monoclinic hafnium dioxide (space group #14), N–vacancy complex (N_{O}–V_{O}), at O sites with 4 Hf neighbors (average 2.20 Å) and 4 Hf neighbors (average 2.20 Å), spin moment 0 μB in the -1 charge state and 1 μB in the -2 charge state, with the -2 charge state in a metastable structure
functional: HSE
remark: the pair isn't bound at some charges; the host also self-traps holes; such energies were too low in their lab check
vertical emission energy for recombination of a valence band hole with the defect in charge state -2: 4.88 eV

baddeleyite (zirconium oxide), C interstitial defect (C_{i}), spin magnetic moments of 1 and 0 μB in charge states +1 and 0, respectively
functional: HSE
remark: one charge is never the lowest (negative U); such energies were too low in their lab check
vertical emission energy for radiative capture of an electron by the defect in charge state +1: 0.32 eV
Franck-Condon photoionization energy for electron release from charge 0: 3.04 eV